Calculated properties

- N on O's site in amorphous In-Ga oxide (In:Ga = 3:1), at an O site originally bonded to In at 2.14 Å, In at 2.19 Å, In at 2.28 Å, Fermi level at the conduction band minimum, against ½N2 and ½O2: DFT-r2SCAN (remark: a learned potential made the glass; not checked against measurements, and a related check on crystals missed; a single hole may be bound too weakly; one site in one model) formation energy (charge 0) 4.68 eV
- the gas-phase ion-pair formation e⁻ + AsEt3 → AsEt2⁻ + C2H5⁺ + e⁻: ωB97M-V//ωB97X-D3(BJ) (remark: not checked against measurements) thermochemical threshold energy at 0 K 9.83 eV
- bare W(110), one impact of a neutral 15 eV Ar atom, incident along the normal, aimed at a point 0.1 Å from the middle of the widest gap between the top atoms, on a line that passes 1.57 Å from W at the top and 1.73 Å from W at the top, slab at 0 K, at the moment of the greatest force on the projectile: r2SCAN+rVV10 on r2SCAN geometries (remark: not checked against measurements; one trajectory, not a mean) potential energy (relative to the slab at rest and the projectile far away) 11.96 eV
- Ga2O3 (C2/m), β-gallia-type structure, axes b < c < a, β = 104°, in tension along [10-1], other stresses relaxed: DFT-r2SCAN stiffness of the softest long-wavelength acoustic wave (at 7.5% tensile strain) 31.4 GPa, stiffness of the softest long-wavelength acoustic wave (at 8.8% tensile strain) 24.9 GPa
- rutile TiO2 (P42/mnm), Al on Ti's site, charge +1, spin 1, about Cs symmetry, nucleus: Ti with 6 O at 1.84 to 2.15 Å, 2.15 Å from the atom with the most spin, mean of 2 alike: PBEsol on HSE06 geometries isotropic ⁴⁷Ti hyperfine coupling a 1.08 MHz, axial ⁴⁷Ti hyperfine coupling b (A∥ = a + 2b) -0.08 MHz, quadrupole coupling eQVzz/h of ⁴⁷Ti -11.3 MHz, net spin on the atom (in its Voronoi cell) -0.021 electrons
- SiF_ads on ruthenium (0001): optB88-vdW//rev-vdW-DF2 (remark: the same calculation in rev-vdW-DF2 missed its lab check) formation energy (against HF(g), SiH4(g) and H2(g)) -2.83 eV
- LaCl3(10-10), reaction LaH2* + Cl* + H2(g) → LaH3* + HCl(g) at a top La atom (originally bonded to 8 Cl), 1.96 nm² cell: HSE06-D3(BJ)//r2SCAN+rVV10 (remark: not checked against measurements) reaction energy of the ligand's uptake 2.18 eV
- a-InGaZnO₄ obtained at a quenching rate of 270 K ps⁻¹, O atom (bonded to 1 In and 2 Ga; 3.22 Å from the defect) at an O vacancy holding two H (charge 0; as two H on metals; the missing O was bonded to 3 Zn; nearest metals Zn at 1.6 Å, Zn at 2.1 Å, Zn at 2.3 Å, Zn at 3.1 Å and In at 3.7 Å): LAK on r2SCAN geometries (remark: such values missed their lab check; a learned potential made the glass) quadrupole coupling C_Q of ¹⁷O 4.74 MHz